Calculations on In3Ga2As3Sb2 (I-4m2) (-2.4% uniaxial strain along [100], other dimensions held) with PBEsol yield an E(ε) − E(0) of 5.151 meV/atom and a σ_uniaxial (tensile > 0) of -2.428 GPa.
With SOGGA, we obtain for rhombohedral TaLaCa2O6 (R-3) a hole effective mass mh* harmonically averaged over directions of 2.761 m_e, a Hill shear modulus of 63.00 GPa, an aggregate Young's modulus Y (VRH) of 163.4 GPa, an elastic stiffness constant C11 of 249.1 GPa and an elastic stiffness constant C12 of 116.6 GPa.
With SevenNet-l3i5 (machine-learned potential), we obtain for tetragonal Cd2InFe3 (P4/mmm) (remark: without LO-TO splitting) a top zone-centre optical mode of 255 cm⁻¹.
With rev-vdW-DF2, we obtain for trigonal TiHfBr6 (P-31m) (+3% biaxial strain in the (11-20) plane) a mean density of states in a window of roughly ±0.2 eV centred on EF of 0.771 states/eV per atom, a spin polarisation in the vicinity of the Fermi level of 83.19 % and a half-trace of the in-plane stress tensor (compression negative) of 1.289 GPa.
With r2SCAN, we obtain for Nb3CoNi2Si3 (P3m1) (+0.5% biaxial strain in the (0001) plane) an atomic volume of 15.0 Å^3/atom.
Calculations on monoclinic AlCuTi2 (P21/m) (+1.2% uniaxial strain along [100]) with vdW-DF yield a computed E_gap of 0.00 eV.
Calculations on rhombohedral OsCsF6 (R-3m) (-0.5% uniaxial strain along [1-100]) with DD-RSH-CAM yield a computed E_gap of 8.15 eV.
Calculations on trigonal Zn5CdSe4Te2 (P31m) (-0.8% biaxial strain in the (0001) plane) with LDA yield an electron effective mass of 0.08 m_e.